Calculated properties

Li$_7$N$_6$U$_2$ (Cmmm) by DFT (r2SCAN) → average volume per atom 14 A^3/atom